Ni6Ga8Al (R-3), (10-11) surface, 11.1 Å film by HSE (remark: doubtful: it includes the strain energy of another functional's geometry) → surface energy 1.73 J/m²
trigonal RhLiRb2H6(11-20) surface (No. 164), 8.9 Å slab by r²SCAN → surface energy 0.37 J/m²
MgZnSe2 (Pmn21), (100) surface, 6.1 Å film by vdW-DF-cx → surface energy 0.63 J/m²
ScBN2 (P3m1), (11-20) surface, 4.6 Å film by r²SCAN → surface energy -0.28 J/m²